Simulation summary

compound; space group; case; functional; nearest-neighbour K–Al distance, charge state +1 [Å]
InAlP2; P-4m2; interstitial K; HSE06; 2.72